Computed values

At the GGA-PBE level, the neutral tellurium vacancy in wurtzite MgTe (supercell size: 36 atoms, chemical potential limit: Te-rich) shows a formation energy of 3.61 eV.
At the DFT-LDA level, GaB3Sb2P2 (space group Cmm2) shows a bulk modulus B of 112 GPa.
At the r²SCAN level, the (10-10) surface of TaN (space group P-62m) (6.0 Å film) (remark: doubtful: it includes the strain energy of another functional's geometry) shows a surface formation energy of 3.50 J m-2.
According to r²SCAN, a neutral native aluminum interstitial in Al5PAs3Sb (space group P1) (supercell size: 30 atoms) has a maximum change in position of a host atom of 0.206 Å.
At the DFT-LDA level, neutral selenium on the sulfur site in ordered HgS0.5Se0.5 (space group P-4m2) (32-atom simulation cell, with respect to the elemental phases) (remark: doubtful: it includes the strain energy of another functional's geometry) shows a formation energy of 0.12 eV.
According to PBEsol+D3(BJ), Al substituting for Si in SiGe3O8 (space group C2) (1 in 4) has a total spin magnetic moment of the cell of 1 Bohr magnetons and a largest atomic spin magnetic moment of 0.121 Bohr magnetons.
According to r²SCAN, the neutral silicon vacancy in PbGeCSi (space group R3m) (28-atom simulation cell, with respect to the elemental phases) (remark: doubtful: it includes the strain energy of another functional's geometry) has a formation energy of 1.31 eV.
According to GGA-PBEsol, a (11-20) thin film of ordered Cs0.5K0.5Br (≈7 Å thick, Cs → Rb substitution at the outermost Cs sites) has an ionization potential (IP) of 5.62 eV.
According to GGA-PBEsol, neutral antimony on the platinum site in PtMnSb (space group F-43m) (24-atom simulation cell, with respect to the elemental phases) has a formation energy of 3.86 eV.
At the HSE06@PBE level, GaAl2P3 (space group I-4m2) shows a calculated Eg^dir of 2.594 eV.
According to r²SCAN, VTa2C3 (space group Immm) has a calculated band gap of 0.00 eV.
At the r2SCAN+D3(BJ) level, AgTl (space group Pm-3m) (remark: doubtful) shows a density of states within about 0.4 eV of the Fermi energy of 0.333 states/eV per atom and an alloy formation energy referenced to the Im-3m phases of thallium and silver of 130.4 meV atom⁻¹.